Computed values

r²SCAN gives In in Cmcm an orbital-resolved DOS at E_F for In 5s (eV⁻¹ per In atom) of 0.11 and an orbital-resolved DOS at E_F for In 5p (eV⁻¹ per In atom) of 0.32.